Computed values

Crystal, Space group, Case, Theory, Remark, Result
the second intermediate in the aqueous cleavage of the Si-O bond of SiF3-OSi(OH)3 (a cluster model of SiO2) by acid hydrolysis with H3O⁺, -, "4 further explicit waters, etchant at 1 mol/L, associative path; at this point: adduct", B3LYP-D4/C-PCM, -, d(Si–O) for the bond to the leaving group 1.658 angstrom
zinc-blende GaAs, F-43m, "Zn on Ga's site next to interstitial Li, in its lowest form at each charge", HSE, -, "Ω_rel at q = 0 7.1 Å^3; (dE_f/dε_∥)_min over orientations, (001) biaxial strain, tension positive, q = 0 -38 meV/%; maximum dE_f/dε over defect orientations for biaxial tensile strain in the (001) plane, charge state 0 -36 meV/%; lowest slope of formation energy vs. tensile strain among defect orientations, uniaxial stress along [110], charge 0 -20 meV/%; strain derivative of the defect formation energy for uniaxial stress along [110] (tensile strain positive), charge state 0, maximum over defect orientations -18 meV/%"
Ru(0001) with one hcp-bound O atom per four top-layer Ru atoms (2×2 periodicity), -, "Al atom (bonded to C and 2 Cl, and to O of the surface) of intact adsorbed AlMeCl2, surface concentration Γ = 0.99 nm⁻²", r²SCAN ΔSCF on r²SCAN+rVV10 geometries, "its lab check passed, but had no case like this; its calibration, in a metal, may not carry over", BE(Al 2p3/2) relative to the Fermi edge with single-line experimental calibration 74.19 eV
molecule of N₂ occupying an interstice in an amorphous oxide of In and Ga in the atomic ratio 3:1, -, averaged over void-adjacent sites, HISS + transition-state theory with r²SCAN prefactors, a learned potential made the glass; not checked against measurements; a lower hop is often missed; one hop doesn't show how mobile it is, "log10 of the lowest-barrier hop rate per second for N₂ migration, charge 0, at 100 °C -12.7; log10 of the lowest-barrier hop rate per second for N₂ migration, charge 0, at 250 °C -5.5; log10 of the lowest-barrier hop rate per second for N₂ migration, charge 0, at 400 °C -1.5"